{"compound": "WNbCu3Al3", "space_group": "P4mm", "method": "PBEsol", "calculated band gap Eg [eV]": 0.00}